DFT results

Task: estimate the RPBE result for diffusion of the pair of substitutional S and a vacancy on Si sites along the coincidence interface of C54 TiSi2(001) with N-terminated wurtzite AlN(000-1) (matched at 4:9 surface cells, rotated by 0.1°, AlN strained by 2.5% and 1.9%, with a the shortest axis and c the longest) (remark: the same calculation in r2SCAN missed its lab check; an idealized interface).
Answer: activation energy for migration along [110] 1.96 eV, in-plane hopping barrier perpendicular to [110] 1.96 eV, lowest activation energy for migration along the boundary minus that in the bulk 1.08 eV and migration barrier in the easiest direction minus the bulk's, plus the segregation energy -0.80 eV